* Ba2ZrPoO6 (Fm-3m): DFT-r2SCAN (remark: with spin-orbit coupling) E_hull (compound itself excluded from the hull) 37 meV atom⁻¹
* Mg2Al4ZrSiN8 (P1): DFT-r2SCAN E_hull (compound itself excluded from the hull) 77 meV atom⁻¹
* tetragonal TaW2Mn4B4 (I4/mmm, No. 139): DFT-r2SCAN E_hull (compound itself excluded from the hull) 128 meV atom⁻¹, DOS at the Fermi level 0.49 per eV per atom
* Ti2Ru2Si (P63/mmc): DFT-r2SCAN E_hull (compound itself excluded from the hull) 69 meV atom⁻¹, cohesive energy (E_coh) 6.15 eV per atom
* triclinic Sn2(PO4)F (P-1, No. 2): r2SCAN+rVV10 E_hull (compound itself excluded from the hull) 0 meV atom⁻¹
* monoclinic UReO6 (P2_1/m, No. 11): r2SCAN+rVV10 E_hull (compound itself excluded from the hull) 38 meV atom⁻¹
* Na2Ti5Se8 (C2/m): DFT-r2SCAN E_hull (compound itself excluded from the hull) 46 meV atom⁻¹, DOS at the Fermi level 0.33 per eV per atom
* triclinic Rb4Ti2NH2OF15 (P1, No. 1): DFT-r2SCAN E_hull (compound itself excluded from the hull) 20 meV atom⁻¹, cohesive energy (E_coh) 4.36 eV per atom
* monoclinic Be23Si5N22 (Pm, No. 6): DFT-r2SCAN E_hull (compound itself excluded from the hull) 40 meV atom⁻¹, cohesive energy (E_coh) 5.57 eV per atom
* rhombohedral Cu8In6RhSnO16 (R-3m, No. 166): DFT-r2SCAN E_hull (compound itself excluded from the hull) 66 meV atom⁻¹, DOS at the Fermi level 0.04 per eV per atom
* triclinic Bi2ZnTiO6 (P1, No. 1): r2SCAN+D4 E_hull (compound itself excluded from the hull) 102 meV atom⁻¹
* monoclinic Ti3SiO8 (P2_1/c, No. 14): r2SCAN+U E_hull (compound itself excluded from the hull) 77 meV atom⁻¹
* tetragonal Mn4AsPo2 (I4/mmm, No. 139): DFT-r2SCAN E_hull (compound itself excluded from the hull) 62 meV atom⁻¹, DOS at the Fermi level 0.37 per eV per atom
* tetragonal MnCrHf4Nb2N6 (P4mm, No. 99): DFT-r2SCAN E_hull (compound itself excluded from the hull) 63 meV atom⁻¹, DOS at the Fermi level 0.26 per eV per atom
* rhombohedral NaAl(CO3)2 (R-3, No. 148): DFT-r2SCAN E_hull (compound itself excluded from the hull) -76 meV atom⁻¹
* monoclinic FeS (P2/c, No. 13): DFT-r2SCAN E_hull (compound itself excluded from the hull) 31 meV atom⁻¹, DOS at the Fermi level 0.13 per eV per atom